r2SCAN, of the electrons alone, at long wavelengths run on SbB3O6 [C2] finished: birefringence Δn = 0.196, refractive index n = 1.802
r2SCAN, of the electrons alone, at long wavelengths run on Sn3Ti7O20 [Cmmm, #65] finished: birefringence Δn = 0.180, refractive index n = 2.436